ordered RbI$_{0.5}$Cl$_{0.5}$ (R-3m, #166) | r²SCAN+rVV10 | m$_{e}$* (∥ ab) 0.41 m_0 | electron effective mass along the c axis 0.37 m_0
NiNb2Te2O10 (P-1) | r²SCAN+U shifted to the HSE06 gap | n(589 nm) at 34° from the a axis 2.17 | refractive index at 589 nm at 54° to the c axis 2.29 | refractive index at 589 nm in a direction 42° from the b axis 2.36
Sn$_{2}$Sc$_{5}$As (I4/mcm, #140) | r²SCAN | Bader volume averaged over Sc sites 14.5 Å3 | Bader volume averaged over Sn sites 34.3 Å3 | Bader volume averaged over As sites 35.0 Å3
Sc$_{4}$SbPTe$_{2}$ (P2/m, #10) | r²SCAN (remark: metallic, and in good metals electrons carry most of the heat) | B/G ratio 1.58 | longitudinal wave speed c$_{L}$ 5.16 km s⁻¹ | transverse wave speed c$_{T}$ 3.02 km s⁻¹ | Debye-averaged speed of sound 3.35 km s⁻¹ | Debye temperature T$_{D}$ 347 K | κ$_{min}$ 0.75 W/(m·K)